First-principles data

(111)-oriented CoSi2 with a bare surface ending in the atomic planes Si, Co, Si, surface Si atom (bonded to 3 Co and 3 Si, and to O of the adsorbate; 0.1 Å below the adsorbate-free surface's top heavy atom) beside reacted acetic acid (split into C2H3O (on Co and Si) and OH (on Si)), at a coverage of 0.91/nm² | r²SCAN ΔSCF on r²SCAN+rVV10 geometries (remark: its lab check passed, but had no case like this; other products may be lower) | Si 2p3/2 binding energy (referenced to the Fermi level, calibrated to one measured line) 99.73 eV | EB(Si 2p3/2) − EB(substrate Si 2p3/2) 0.34 eV | Si 2p3/2 initial-state shift vs. the substrate line 0.28 eV | final-state term of ΔEB(Si 2p3/2) relative to the substrate peak 0.06 eV
a-SiO2 (4.1 Si-CH3/nm²), surface Si atom (bonded to 3 O, and to O of the adsorbate; 1.1 Å below the adsorbate-free surface's top heavy atom) beside reacted acetylacetone (enol) (turned into C6H11O2 (with CH3 from the slab, on Si)), at a coverage of 0.69/nm² | r²SCAN ΔSCF on r²SCAN+rVV10 geometries (remark: its lab check passed, but had no case like this; one small patch, and a learned potential made the glass; other products may be lower) | Si 2p3/2 core-electron binding energy (CEBE) from the adsorbate-free substrate's vacuum level on a scale anchored to one measured line 107.94 eV | EB(Si 2p3/2) − EB(substrate Si 2p3/2) -0.15 eV | Si 2p3/2 initial-state shift vs. the substrate line -0.17 eV | final-state term of ΔEB(Si 2p3/2) relative to the substrate peak 0.02 eV
bare amorphous InGaZnO4 substrate, Si atom (bonded to 3 Cl and Si, and to O of the surface) of intact adsorbed Si2Cl6, at a coverage of 0.86/nm² | PBEsol ΔSCF on r²SCAN+rVV10 geometries (remark: its lab check passed, but had no case like this; one small patch, and a learned potential made the glass; at best metastable, as a reacted form is lower) | Si 2p3/2 core-electron binding energy (CEBE) from the adsorbate-free substrate's vacuum level on a scale anchored to one measured line 108.40 eV
bare Si(100), with buckled dimers (p(2×2)), surface Si atom (bonded to 3 Si, and to P of the adsorbate; 0.5 Å below the adsorbate-free surface's top heavy atom) beside intact adsorbed PH3, coverage 0.85 per nm² | HSE06 ΔSCF on r²SCAN+rVV10 geometries (remark: its lab check passed, but had no case like this) | Si 2p3/2 core-electron binding energy (CEBE) from the adsorbate-free substrate's vacuum level on a scale anchored to one measured line 104.90 eV | EB(Si 2p3/2) − EB(substrate Si 2p3/2) 0.60 eV